Simulation summary

Compound; Symmetry; Case; Method; Remark; Result
MgZnSiO4; C2/m; neutral vacancy on the Si sublattice (V_Si), 28-atom host supercell; LDA; -; "net spin magnetization integrated over the cell 4 μ_B; highest spin magnetic moment among all atomic sites 0.813 μ_B"
Ru2Al3; I4/mmm; Cd replacing Ru (Cd_Ru), substituted fraction x = 1/10; r2SCAN+SOC; -; electronic DOS in a window of about ±0.4 eV centered on the Fermi energy 0.255 states/eV per atom
BaSrSnTe3; C2; -; PET-MAD-S 1.6 (machine-learned potential); -; formation enthalpy -1.45 eV/atom
MgY2Se3; -; (001)-oriented film, ≈9-Å-thick layer, indices in the ordered crystal's lattice basis; PBEsol+U; -; electronic DOS in a window of about ±0.2 eV centered on the Fermi energy 0.537 states/eV per atom
Sr2MgBi2; Cmc2_1; (110) slab, 18.8 Å slab; r2SCAN+D3(BJ)-ATM; -; surface formation energy 0.87 J/m2
La3Ag3In; P-1; (010) slab, 11.2 Å slab; vdW-DF3-opt1; -; theoretical energy gap 0.00 eV
Sn5Ge2Si5; P3m1; Al substituting for Si (site 5 of 5), 1 in 15; HSE06; -; electronic DOS in a window of about ±0.4 eV centered on the Fermi energy 0.081 states/eV per atom
Ca4GeS5; -; (100) film, about 9 Å thick (on the ordered crystal's own axes), with Cd for the outermost Ca; HSEsol; -; theoretical energy gap 1.95 eV
La3RhAg2In3; P-62m; (10-10) surface, 19.5 Å film; PBEsol; -; electronic DOS in a window of about ±0.2 eV centered on the Fermi energy 0.896 states/eV per atom
Sr3CaAg4; P4/mmm; In replacing Ag (In_Ag), substituted fraction x = 1/16; r2SCAN; -; substitution energy -0.58 eV
Zr8Au; I4/mmm; (100) slab, 9.5 Å slab; PBEsol; -; surface formation energy 1.89 J/m2
HfRhGe; P-62m; (10-10) slab, 5.7 Å slab; r2SCAN; -; electronic DOS in a window of about ±0.2 eV centered on the Fermi energy 0.639 states/eV per atom
LaNiSnSi; Cmcm; (001) surface, 4.3 Å film; PBEsol+DMFT; -; "largest screened d-shell local moment in the paramagnetic phase 0.107 μ_B; max. instantaneous d moment 0.993 μ_B; effective mass enhancement 1.101"
InGa4NAs4; R3m; (11-20) surface, 3.9 Å film; HISS; -; theoretical smallest direct gap 2.973 eV
NbSe2; P63/mmc; -; r2SCAN+SOC; -; electronic DOS in a window of about ±0.4 eV centered on the Fermi energy 0.600 states/eV per atom
Ti3MnPd4; P4/mmm; (110) slab, 4.4 Å slab; r2SCAN; doubtful; "electronic DOS in a window of about ±0.2 eV centered on the Fermi energy 0.732 states/eV per atom; spin polarization around the Fermi energy -26.78 %; highest spin magnetic moment among all atomic sites 3.254 μ_B"
Pt2CuGa; I4/mmm; -; LDA; -; electronic DOS in a window of about ±0.4 eV centered on the Fermi energy 0.260 states/eV per atom
Cs2Rb2OAt2; I4/mmm; (100) slab, 5.7 Å slab; r2SCAN+D4; -; ionization potential 3.06 eV
Sc4GeAsTe2; P2/m; Al replacing As (Al_As), substituted fraction x = 1/4; r2SCAN; -; electronic DOS in a window of about ±0.4 eV centered on the Fermi energy 0.293 states/eV per atom
HCrO2; Cc; -; r2SCAN; -; highest spin magnetic moment among all atomic sites 2.527 μ_B
NaCuHgGeS4; C2; -; r2SCAN; -; energy relative to the composition-weighted average of Na2HgGeS4 and Cu2HgGeS4 in their I-42m forms 16.71 meV per atom
HfB (hafnium monoboride); Cmcm; (100) slab, 10.5 Å slab; r2SCAN; -; surface formation energy 3.02 J/m2
KLaSiS4; P2_1; Pb replacing K (Pb_K), substituted fraction x = 1/4; AM05; doubtful: it includes the strain energy of another functional's geometry; substitution energy 3.30 eV
Sr5CaO6; C2/m; (010) surface, 5.4 Å film; r2SCAN; -; surface formation energy 1.42 J/m2
Ni2AuZn; P4/mmm; Cu replacing Zn (Cu_Zn), substituted fraction x = 1/8; PBEsol; -; "electronic DOS in a window of about ±0.4 eV centered on the Fermi energy 1.055 states/eV per atom; spin polarization around the Fermi energy -26.88 %; net spin magnetization integrated over the cell 4.225 μ_B; highest spin magnetic moment among all atomic sites 0.277 μ_B"
Ni2AsSe2; P63/mmc; sheet, 1 layer; SCAN+rVV10; -; electronic DOS in a window of about ±0.2 eV centered on the Fermi energy 0.448 states/eV per atom
Rh4NiSi2; R-3m; Al replacing Si (Al_Si), substituted fraction x = 1/8; HSEsol; doubtful; "net spin magnetization integrated over the cell 6.938 μ_B; highest spin magnetic moment among all atomic sites 1.276 μ_B"
chalcopyrite CuGaTe2; I-42d; In substituting for Cu, 1 in 8; r2SCAN; -; "lattice parameter along the a axis 6.114 Å; lattice parameter c 12.20 Å; average distance from the impurity site to the 4 nearest atoms 2.893 Å; volumetric strain based on volume per atom 4.301 %"
Ti6AlPb; P-3m1; -; r2SCAN; -; "density 6.178 g/cm³; avg. NN distance r_NN 2.850 Å; lattice parameter along the a axis 5.852 Å; lattice parameter c 9.450 Å; average distance between Pb and its 12 nearest neighbours 2.946 Å"
Y5NiAu4; P4/mmm; (101) surface, 10.3 Å film; r2SCAN+rVV10; -; electronic DOS in a window of about ±0.2 eV centered on the Fermi energy 0.618 states/eV per atom
Li2UF8; I4/mmm; -; HSE06; -; "density 4.846 g/cm³; avg. NN distance r_NN 2.129 Å; lattice parameter along the a axis 5.230 Å; lattice parameter c 10.12 Å; average distance between Li and its 8 nearest neighbours 2.262 Å"
BaCuCrTe3; P2_1/m; (010) slab, 4.2 Å slab; optB88-vdW; -; highest spin magnetic moment among all atomic sites 3.453 μ_B